First-principles data

| compound | space group | system | theory | result |
|---|---|---|---|---|
| YWN₃ | P2₁/m | - | r2SCAN | lattice constant a 5.713 Å; length of lattice vector b 3.632 Å; lattice parameter c 7.925 Å |
| Sc₂As | P4/nmm | - | TPSS | reflectivity at 589 nm 39.15 %; optical constant n at 589 nm 2.959; 589 nm extinction coefficient 1.944; optical constant n at 193 nm 1.645; 193 nm extinction coefficient 2.186 |
| (100) Ga₄GeSb₂Te surface | I4̄2m | 15.1 Å thick film | PBEsol | electron affinity 4.05 eV |
| TaCo4Ga3 | I4/mmm | (100) surface, 4.1 Å film | r2SCAN | theoretical E_gap 0.00 eV |
| Ru9Ir5 | P3m1 | - | vdW-DF-C09 | DOS within ~0.4 eV of EF 0.890 states/eV per atom |
| (001) Ba₂PbF₆ surface | Immm | 6.4 Å thick film | SOGGA | γ_surf 0.48 J m⁻² |
| TiNbRu3Al | Amm2 | (010) surface, 8.6 Å film | rMS-RPBEl | vacuum work function 4.45 eV |
| La₂Ir₄AsP₃ | P4̄m2 | Ge-on-As substitution (Ge_As), substituted fraction x = 1/4 | vdW-DF3-opt1 | DOS within ~0.4 eV of EF 0.494 states/eV per atom |